an NbOI2-type monolayer of NbOBr2, at +2% strain along the metal-oxygen chain axis with the other axis held, relaxed from a polar start
functional: r²SCAN
remark: not checked against measurements
repeat distance along the metal-oxygen chains: 3.963 Å
cell length along the halogen-bridged axis: 7.033 Å
geometric thickness (between the outermost planes of atomic centers): 4.19 Å
dimerization amplitude Δd, long minus short M–M distance across the halogen bridges: 1.005 Å
2D polarization (in-plane): 197 pC/m
Z_eff per metal atom over its polar displacement: 8.9 e